Simulation summary

Calculations on decohesion at a (111) layer of iridium atoms substituting for aluminum in aluminium (space group Fm-3m, No. 225) (iridium sheet concentration 3.63/nm², equivalent to 1 in every 4 primitive planar cells, neutral supercell, split at an interlayer distance of 2.30 Å) with PBEsol on rescaled r²SCAN geometries (remark: not checked against measurements) yield a change in rigid work of separation per Ir atom relative to the pure crystal of 0.69 eV, a rigid-block cohesive strength estimated at the separation of maximum traction in r2SCAN of 15.6 GPa and a relative change in peak traction compared with the pure crystal, estimated at the r2SCAN peak opening of 28.4 %.